We ran r2SCAN on a neutral Ti monovacancy (V_Ti) (6-fold site) in rhombohedral Co6 Ti7 (#166) (calculated in a cell of 52 atoms) and found that its avg. 1NN radial relaxation around the defect (+ outward, − inward) is -0.147 Å and its greatest distance moved by any host atom is 0.148 Å.

When neutral Al on the Ag site (Al_Ag) (site 3 of 3) in tetragonal ordered SrAg2In1.5Al0.5 (#115) (calculated in a cell of 30 atoms) is calculated with r2SCAN, the avg. 1NN radial relaxation around the defect (+ outward, − inward) is -0.022 Å and the greatest distance moved by any host atom is 0.106 Å.

We ran r2SCAN on a neutral Te monovacancy (V_Te) in rhombohedral ordered InTe0.5Se0.5 (#166) (calculated in a cell of 28 atoms) and found that its avg. 1NN radial relaxation around the defect (+ outward, − inward) is -0.360 Å and its greatest distance moved by any host atom is 0.394 Å.

We ran PBEsol on neutral vanadium on the Mg site in monoclinic Mg2 O3 V1 (#12) (calculated in a cell of 48 atoms) and found that its avg. 1NN radial relaxation around the defect (+ outward, − inward) is 0.031 Å and its greatest distance moved by any host atom is 0.144 Å.